{"formula": "2H-tin(IV) sulfide", "sg": "No. 164", "case": "at a pressure of 1.5 GPa", "xc": "HSE06+D3(BJ)", "computed smallest direct gap [eV]": 2.826, "lab value": "SnS2 (CdI2 type, P-3m1) at ambient pressure: smallest direct gap 2.88 eV (single crystal, forbidden direct transitions, optical absorption)"}
{"formula": "AgScS₂", "sg": "No. 122", "xc": "PET-MAD-S 1.6 (machine-learned potential)", "volume [Å³/atom]": 24.2}
{"formula": "YAuAgMg", "sg": "F-43m", "xc": "DFT-r2SCAN", "mass per unit volume [g/cm3]": 8.380, "average nearest-neighbor distance [Å]": 2.996, "cell length a [Å]": 6.920, "⟨d⟩ from the Mg site to its 8 NNs [Å]": 2.996}
{"formula": "K₄Cu₄SeS₃", "sg": "No. 44", "xc": "DD-RSH-CAM", "computed smallest direct gap [eV]": 2.074}
{"formula": "Ga3BN4", "sg": "Cm", "xc": "DFT-PBEsol", "remark": "doubtful: the cell and its end members may not have kept one structure", "formation energy referenced to the P63mc phases of GaN and BN [meV/atom]": 240.5}
{"formula": "Nb4B2SnAs", "sg": "P-6m2", "xc": "DFT-PBEsol", "second-order elastic constant C33 [GPa]": 302.6, "second-order elastic constant C44 [GPa]": 154.0, "Poisson's ratio (Voigt–Reuss–Hill average)": 0.252, "longitudinal sound velocity v_l (polycrystalline) [km/s]": 6.408, "transverse wave speed c_T in a polycrystalline solid [km/s]": 3.692, "θ_D from elastic constants [K]": 491.4}
{"formula": "Ta₃MoW₂B₆", "sg": "No. 5", "xc": "r2SCAN+SOC", "volume [Å³/atom]": 10.7}
{"formula": "TaNbAl", "sg": "I4mm", "xc": "DFT-r2SCAN", "ρ_0λ within the basal plane [10⁻¹⁶ Ω m²]": 10.97, "c-axis resistivity–mean free path product [10⁻¹⁶ Ω m²]": 11.16}
{"formula": "MnRh₂Ga", "sg": "No. 225", "xc": "DFT-r2SCAN", "formation energy from the elements [eV atom⁻¹]": -0.69}
{"formula": "Ca2ZnO3", "sg": "Immm", "xc": "DFT-PBEsol", "volume [Å³/atom]": 12.7}
{"formula": "BaCuAg", "sg": "No. 38", "xc": "r2SCAN+rVV10+SOC", "computed E_gap [eV]": 0.00}
{"formula": "Mg₂CdO₃", "sg": "No. 164", "case": "at a pressure of 4 GPa", "xc": "DFT-r2SCAN", "cell length a [Å]": 3.052, "unit-cell edge length c [Å]": 7.657, "mass per unit volume [g/cm3]": 5.618, "average nearest-neighbor distance [Å]": 2.138, "shortest Mg nearest-neighbour distance [Å]": 2.096, "maximum first-shell bond length around magnesium [Å]": 2.125}